In2AlP3 (space group I-4m2) (in the In2AlAs3 lattice) was studied in GLLB-SC, where its mean electron effective mass equals 0.08 m_e.
Within r²SCAN+D3(BJ), Sc2InN3 (space group P-3m1) (+1% biaxial strain parallel to (10-10)) (remark: doubtful) is found to have a mean electron effective mass of 0.59 m_e.
In3GaAl2N6 (space group Cm) (+2.4% biaxial strain in the (001) plane) was studied in rev-vdW-DF2, where its mean electron effective mass equals 0.12 m_e.
GeSi2O6 (space group C222) (-1% biaxial strain parallel to (001)) was studied in GGA-PBEsol, where its mean electron effective mass equals 0.66 m_e.
HgZn3SeSTe2 (space group Cm) was studied in GGA-PBE, where its mean electron effective mass equals 0.05 m_e.
Within GGA-PBE, c-HfO2 is found to have a mean electron effective mass of 0.85 m_e.
BaAl2SnO6 (space group R32) was studied in RPBE, where its mean electron effective mass equals 0.22 m_e.
Within DFT-LDA, PbZnSeTe (space group R3m) is found to have a mean electron effective mass of 0.44 m_e.
Within GGA-PBE, ordered Ge1.5Si1.5N4 (space group Cc) is found to have a mean electron effective mass of 0.37 m_e.
In2GeSiO7 (space group Cm) ((001) in-plane biaxial strain of +3.6%, no out-of-plane cell relaxation) was studied in GGA-PBEsol, where its mean electron effective mass equals 0.26 m_e.
AgTlSe (space group Pnma) was studied in GGA-PBEsol, where its mean electron effective mass equals 0.18 m_e.
Within GLLB-SC, PbTiO3 (space group Amm2) is found to have a mean electron effective mass of 1.04 m_e.
HfZrTiO6 (space group P3m1) was studied in r²SCAN, where its mean electron effective mass equals 2.14 m_e.
NaAgF2 (space group P3m1) was studied in vdW-DF2, where its mean electron effective mass equals 0.64 m_e.
ordered Ga0.5Al0.5N (space group P3m1) (-1% biaxial strain parallel to (0001)) was studied in GGA-PBEsol, where its mean electron effective mass equals 0.25 m_e.
Within GFN1-xTB (tight binding), ordered Ge0.2Si0.8C (space group R3m) is found to have a mean electron effective mass of 0.43 m_e.
ScNbO4 (space group P-4m2) was studied in GGA-PBE (remark: doubtful), where its mean electron effective mass equals 0.64 m_e.
Within DFT-LDA, GeZrSi2O8 (space group I-4m2) is found to have a mean electron effective mass of 0.37 m_e.
beta-Zn2V2O7 (space group C2/m) (P = 6 GPa) was studied in DFT-LDA, where its mean electron effective mass equals 1.27 m_e.
Al2S3 (space group Cc) (-3% biaxial strain parallel to (001)) was studied in GGA-PBEsol, where its mean electron effective mass equals 0.46 m_e.
Within DFT-LDA, ordered In0.25Ga0.75N (space group Pm) (uniaxial strain ∥ [010]: -1%) is found to have a mean electron effective mass of 0.10 m_e.
Within GGA-PBEsol, ScInC3N6 (space group R3c) is found to have a mean electron effective mass of 1.02 m_e.
Ca2PF (space group P-3m1) was studied in GGA-PBEsol, where its mean electron effective mass equals 0.21 m_e.
Experimentally, TiO2 (anatase, I41/amd) at ambient pressure has an electron mass of 1 m_e (smallest effective mass, slightly oxygen-deficient). rutile TiO2 (space group P4_2/mnm) (P = 3 GPa) was studied in GFN1-xTB (tight binding), where its mean electron effective mass equals 1.11 m_e.
In2AlP2As (space group P3m1) (-1.5% biaxial strain parallel to (0001)) was studied in AM05, where its mean electron effective mass equals 0.07 m_e.
Measurements on BaO (phase not stated) at ambient pressure find an electron mass of 0.59 m_e (600 K, Hall mobility). Within revTPSS, rock-salt BaO (space group Fm-3m) (P = 4 GPa) is found to have a mean electron effective mass of 0.45 m_e.
Within r²SCAN, LaScAl2O6 (space group P-3m1) (+0.5% biaxial strain parallel to (10-10)) is found to have a mean electron effective mass of 2.21 m_e.
PbCaHf2O6 (space group P4/mmm) (P = 3 GPa) was studied in GGA-PBE, where its mean electron effective mass equals 0.62 m_e.
Within GGA-PBEsol, ordered Mg0.2Zn0.8O (space group R-3m) is found to have a mean electron effective mass of 0.22 m_e.
ordered Mg0.5Zn0.5O (space group Pmc2_1) (uniaxial strain ∥ [100]: +1.6%) was studied in GGA-PBEsol, where its mean electron effective mass equals 0.26 m_e.
ordered MoS0.25Se1.75 (space group P3m1) (+2% biaxial strain parallel to (0001)) was studied in rev-vdW-DF2, where its mean electron effective mass equals 0.67 m_e.
Within WC, a nanosheet of PbSnO2 (in-plane ε_xx = ε_yy = +1.6%) (remark: doubtful) is found to have a mean electron effective mass of 0.78 m_e.